{"compound": "CeHf2ON3", "space_group": "Pnma", "method": "r2SCAN", "magnetic moment per atom [Bohr magnetons per atom]": 0.00}
{"compound": "Ti2Ta3Hg2C4", "space_group": "P-3m1", "method": "r2SCAN", "magnetic moment per atom [Bohr magnetons per atom]": 0.00}
{"compound": "La4IrO7", "space_group": "C2/m", "method": "r2SCAN", "remark": "the magnetic order is undecided", "magnetic moment per atom [Bohr magnetons per atom]": 0.03}
{"compound": "1T-NbTe2", "space_group": "P-3m1", "method": "optB86b-vdW", "magnetic moment per atom [Bohr magnetons per atom]": 0.00}
{"compound": "Ti4Bi3O2", "space_group": "P4/mmm", "method": "r2SCAN", "magnetic moment per atom [Bohr magnetons per atom]": 0.00}
{"compound": "Ir3Sb2Te9", "space_group": "Cmcm", "method": "r2SCAN", "magnetic moment per atom [Bohr magnetons per atom]": 0.00}
{"compound": "Au4Sb4P8IF47", "space_group": "P1", "method": "HSE06+D3", "magnetic moment per atom [Bohr magnetons per atom]": 0.00}
{"compound": "Ca2Tl2In2N", "space_group": "P-3m1", "method": "r2SCAN", "magnetic moment per atom [Bohr magnetons per atom]": 0.00}
{"compound": "Cs3Ca2Cl7", "space_group": "I4/mmm", "method": "r²SCAN+rVV10", "magnetic moment per atom [Bohr magnetons per atom]": 0.00}
{"compound": "CsTa3TeSe3S2", "space_group": "Amm2", "method": "r2SCAN", "magnetic moment per atom [Bohr magnetons per atom]": 0.00}
{"compound": "RbSc13Ti6S32", "space_group": "P2/m", "method": "r²SCAN+rVV10", "magnetic moment per atom [Bohr magnetons per atom]": 0.00}
{"compound": "ordered Ta0.5Nb0.5V8N9", "space_group": "P-6m2", "method": "r2SCAN", "magnetic moment per atom [Bohr magnetons per atom]": 0.00}
{"compound": "NaHf2N3", "space_group": "P-3m1", "method": "r2SCAN", "magnetic moment per atom [Bohr magnetons per atom]": 0.00}
{"compound": "ScH2Br", "space_group": "R-3m", "method": "r2SCAN", "magnetic moment per atom [Bohr magnetons per atom]": 0.00}
{"compound": "ordered Sn0.1Ge0.7Si0.2", "space_group": "P2_1", "method": "r2SCAN", "magnetic moment per atom [Bohr magnetons per atom]": 0.00}
{"compound": "Ti2ON", "space_group": "I4_1/amd", "method": "r2SCAN", "magnetic moment per atom [Bohr magnetons per atom]": 0.00}